DFT results

amorphous SiO2 with 4.1 OH groups/nm², C atom (in a molecule with no bond to the surface; bonded to 2 H and 2 C; one of 2 alike) of intact adsorbed BuPO3H2, surface coverage 0.69 nm⁻²; r2SCAN on r2SCAN+rVV10 geometries (remark: one small patch, and a learned potential made the glass; the surface is metastable, as it has a lower form); ground-state QTAIM charge of C: 0.10 e; final-state partial charge on C from Bader analysis, including the charge of the core hole: -1.10 e; change in adsorbate Bader electron population from the ground state to the core-hole state (overestimates electron transfer): 0.06; full span of initial-state C 1s XPS shifts within the set of like atoms (highest − lowest): 0.26 eV
extra Mo atom in PSG with P:Si = 1:8, ground-state site in each structural model, averaged over models; r2SCAN (remark: not checked against measurements; the glass is a bond-switching model); trap level Et − Ev (+3/+2): 0.65 eV; trap level Et − Ev (+2/+1): 2.20 eV; trap level Et − Ev (+1/0): 2.34 eV
regular Ga-O bond near the interface of Al2O3 on Ga-terminated GaAs(001), 0.6 Å into the amorphous Al2O3 from interface 1, the upper cation-terminated (001) face of GaAs against Al2O3, total charge 0, reaction: Ga-O + H2 → Ga-H + H-O; RPBE + transition-state theory with a kT/h prefactor (remark: one path at one site in one model; not checked against measurements); common logarithm of the forward rate coefficient in s⁻¹, with zero-point correction, at 125 °C: 0.7; common logarithm of the forward rate coefficient in s⁻¹, with zero-point correction, at 400 °C: 5.9; log10(k_reverse [s⁻¹]) at 125 °C, incl. ZPE: 10.0; log10(k_reverse [s⁻¹]) at 400 °C, incl. ZPE: 11.4
SiI3OCH3 adsorbed on the Si-terminated TaSi2(10-12) surface; detailed balance with unit sticking on r2SCAN+rVV10//rev-vdW-DF2 (remark: the same calculation in rev-vdW-DF2 missed its lab check on binding energies); common logarithm of the desorption rate coefficient k_des in s⁻¹ at 200 °C: 11.3; common logarithm of the desorption rate coefficient k_des in s⁻¹ at 300 °C: 12.4; common logarithm of the desorption rate coefficient k_des in s⁻¹ at 400 °C: 13.2
amorphous SiO2 between TiN(001) electrodes with 1.7 more O per nm², Ti atom (bonded to 1 O at 2.00 Å and 5 N at 2.08 to 2.28 Å; in the electrode's outer plane) in a stack; LAK ΔSCF on r2SCAN geometries (remark: atoms' shifts narrowly missed their lab check; one small model of the interface); XPS binding energy of Ti 2p3/2 with respect to the Fermi level, calibrated to a single experimental line: 455.80 eV; Ti 2p core-level shift (CLS) with respect to the mean line inside the electrode: 0.83 eV
hydroxyl-covered wurtzite-type ZnO(0001) bearing 5.6 bridge-bonded OH groups per square nanometer, surface O atom (bonded to H and 2 Zn; donating an H bond to O; 0.2 Å above the adsorbate-free surface's top heavy atom; one of 2 alike) beside the adsorbed product of the step O-ZnEt* + H2O → O-Zn(OH)* + C2H6 (earlier: ZnEt2 binds at O-H and loses Et as C2H6), surface coverage 0.92 nm⁻²; r2SCAN ΔSCF on r2SCAN+rVV10 geometries (remark: its lab check passed, but had no case like this; the slab has an unscreened polarization field; the slab's own field lowers the top's lines by roughly 0.2 eV against the substrate's; the product may have lower forms); O 1s core-electron binding energy (CEBE) from the adsorbate-free substrate's vacuum level on a scale anchored to one measured line: 533.98 eV; XPS chemical shift of O 1s from the substrate component: 0.71 eV; ΔBE_initial(O 1s) vs. substrate peak: -0.24 eV
ionizing collision of an electron with a free WOBr3 molecule producing WBr3 + O⁺ + 2e; B2GP-PLYP-D3(BJ)//ωB97X-D3(BJ) (remark: not checked against measurements); thermodynamic threshold energy at 0 K: 21.00 eV
polar orthorhombic (Pca21) HfO2, (001) film at +2% biaxial strain, uniform polarization reversal with oxygen crossing the cation planes, through Pbcm; LDA (remark: not checked against measurements); ferroelectric switching energy barrier: 158.1 meV per formula unit; half the switched polarization along c: 68.8 μC/cm2
the aqueous cleavage of the Si-N bond of Si(NH2)(OH)2-NH2 (a cluster model of silicon nitride) by acid hydrolysis with H3O⁺, 3 further explicit waters, etchant at 1 mol/L, associative path; PBE0-D3(BJ)/SMD//B3LYP-D4 (remark: this method missed its lab check; the change with temperature is unreliable; ωB97M-V's Si-N barriers are far below those from measured etch rates); log₁₀(k_TST/s⁻¹) per bond (80 °C, [etchant] = 1 M): 8.1; log₁₀(k_TST/s⁻¹) per bond (160 °C, [etchant] = 1 M): 9.2
C (space group Fd-3m, cubic), H interstitial, net spin moment: 1 μB for charge 0, 0 μB for charge -1; r2SCAN (remark: such values missed their lab check); reorganisation energy λ for q = 0, starting at the q = -1 equilibrium geometry: 0.10 eV; HR factor, q = 0, starting at the q = -1 geometry: 0.85; accepting-mode phonon energy ħΩ for charge state 0, along the 0/-1 configuration coordinate: 118 meV; reorganisation energy λ for q = -1, starting at the q = 0 equilibrium geometry: 0.11 eV; HR factor, q = -1, starting at the q = 0 geometry: 0.89; accepting-mode phonon energy ħΩ for charge state -1, along the 0/-1 configuration coordinate: 120 meV
Ru(0001), with a quarter layer of O in hcp hollows (2×2), C atom (bonded to 2 H, C and Ru, and to Ru of the surface) of intact adsorbed (2,4-dimethylpentadienyl)(ethylcyclopentadienyl)ruthenium, coverage 0.99 per nm²; PBEsol ΔSCF on r2SCAN+rVV10 geometries (remark: its lab check passed, but had no case like this); Fermi-referenced C 1s XPS binding energy calibrated to a single measured peak: 284.14 eV
gas-phase dissociative electron attachment e⁻ + CH3CO → CMe⁻ + O, parent molecule: acetyl radical; PBE0-D3(BJ)//ωB97X-D3(BJ) (remark: not checked against measurements); thermodynamic threshold energy at 0 K: 7.27 eV